Calculated properties

crystal & case & method & remark & result \\
\hline
amorphous indium gallium zinc oxide with an atomic ratio of In:Ga:Zn = 2:1:1 & O atom (of those within 4 Å) whose 1s level changes most at an O vacancy (charge +2) & LAK on r²SCAN geometries & such values missed their lab check; a learned potential made the glass; some sites aren't minima in HSE06; some sites include a lasting rearrangement of the glass & mean abs(C_Q) of ¹⁷O over 34 sites 3.28 MHz; smallest magnitude of C_Q = e²qQ/h for ¹⁷O among 34 sites 0.49 MHz; unsigned ¹⁷O QCC (C_Q), max. over 34 sites 5.99 MHz; 1σ scatter of absolute ¹⁷O C_Q values over 34 sites 1.32 MHz; mean absolute nuclear quadrupole coupling constant C_Q of oxygen-17 across the 4 sites bonded to 2 indium and 1 gallium neighbours 4.76 MHz; average absolute quadrupolar coupling constant C_Q of O-17, 4 sites bonded to 2 In, 1 Ga and 1 Zn 2.75 MHz \\
amorphous Ga-Zn oxide (Ga:Zn = 1:1) & hydroxyl's O at interstitial H (charge -1; with two electrons trapped on metals) & HSE06 on r²SCAN geometries & such values missed their lab check; a learned potential made the glass; some sites may ionize in a larger cell; most sites include a lasting rearrangement of the glass & mean abs(C_Q) of ¹⁷O over 33 sites 5.62 MHz; smallest magnitude of C_Q = e²qQ/h for ¹⁷O among 33 sites 2.80 MHz; unsigned ¹⁷O QCC (C_Q), max. over 33 sites 7.28 MHz; 1σ scatter of absolute ¹⁷O C_Q values over 33 sites 1.28 MHz; mean absolute nuclear quadrupole coupling constant C_Q of oxygen-17 across the 12 sites bonded to 1 gallium and 1 zinc neighbours 6.27 MHz; mean absolute nuclear quadrupole coupling constant C_Q of oxygen-17 across the 8 sites bonded to 1 gallium and 2 zinc neighbours 5.20 MHz \\
amorphous In-Zn oxide (In:Zn = 2:1) & O atom (of those within 4 Å) whose 1s level changes most at an O vacancy holding one H (charge +1) & DFT (r2SCAN) & such values missed their lab check; a learned potential made the glass; some sites aren't minima in HSE06; some sites include a lasting rearrangement of the glass & mean abs(C_Q) of ¹⁷O over 24 sites 2.90 MHz; smallest magnitude of C_Q = e²qQ/h for ¹⁷O among 24 sites 0.64 MHz; unsigned ¹⁷O QCC (C_Q), max. over 24 sites 5.46 MHz; 1σ scatter of absolute ¹⁷O C_Q values over 24 sites 1.32 MHz; size of the quadrupole coupling C_Q of ¹⁷O, mean over the 6 sites where it's bonded to 3 In 4.46 MHz; mean absolute nuclear quadrupole coupling constant C_Q of oxygen-17 across the 6 sites bonded to 3 indium and 1 zinc neighbours 2.20 MHz \\
amorphous Ga-Zn oxide (Ga:Zn = 1:2) & O atom (of those within 4 Å) whose 1s level changes most at an O vacancy holding one H (charge +1) & HSE06 on r²SCAN geometries & such values missed their lab check; a learned potential made the glass; some sites include a lasting rearrangement of the glass & mean abs(C_Q) of ¹⁷O over 21 sites 3.40 MHz; smallest magnitude of C_Q = e²qQ/h for ¹⁷O among 21 sites 1.67 MHz; unsigned ¹⁷O QCC (C_Q), max. over 21 sites 6.16 MHz; 1σ scatter of absolute ¹⁷O C_Q values over 21 sites 1.40 MHz; mean absolute nuclear quadrupole coupling constant C_Q of oxygen-17 across the 5 sites bonded to 1 gallium and 2 zinc neighbours 4.92 MHz; mean absolute nuclear quadrupole coupling constant C_Q of oxygen-17 across the 10 sites bonded to 1 gallium and 3 zinc neighbours 2.51 MHz \\